DFT results

[r2SCAN] TaNbC2 (I41/amd), (001) surface, 8.9 Å film: density of states within about 0.2 eV of the Fermi level = 0.330 states/eV per atom